Crystal	Space group	System	Method	Remark	Result	measured
UCu5	F-43m, #216	Cu(U)^×, 24-atom cell, U-rich	r2SCAN meta-GGA	doubtful	formation energy -2.07 eV	-
orthorhombic CrB	-	-	DFT-LDA	-	calculated band gap 0.00 eV	band gap = 0 eV (orthorhombic, Bf type, metallic, no gap)
CaZnP	C2/m	(001) surface, 18.8 Å film	r2SCAN meta-GGA	-	surface energy 0.56 J/m²	-
MgCuP(110)	F-43m, #216	6.1 Å film	HSE06 hybrid DFT	-	calculated band gap 0.86 eV	-
ScZrPd4Ga2	P-6m2	Pt substituting for Pd (next to 3 Ga, 4 Pd, 3 Sc and 1 Zr), 1 in 16	HSE06 hybrid DFT	-	substitution energy -0.54 eV	-
Sc2NiAs	-	thin (010)-oriented layer, about 9 Å thick (on the ordered crystal's own axes), with Pd for the outermost Ni	DFT (PBEsol)	-	magnetic moment 0.08 μB per atom	-
CaLa2Pd3	P4/mmm	Sr substituting for La, 1 in 8	MVS	-	density of states within about 0.4 eV of the Fermi level 0.571 states/eV per atom	-
V3Mo	Immm, #71	-	r2SCAN+rVV10	-	formation energy -0.08 eV per atom	-
FeCo4Ni7(001)	P-1, #2	12.0 Å film	BEEF-vdW	-	work function 5.16 eV	-
Pb4STe3	C2/m	-	HSE12	-	calculated band gap 1.18 eV	-
In2Ga4Te3Se3	Cm, #8	-	rev-vdW-DF2	-	hole mass (harmonic mean over directions) 0.267 m_e	-
Co3CuAl2(110)	P4mm, #99	5.9 Å film	HSE06 hybrid DFT	-	work function 4.46 eV	-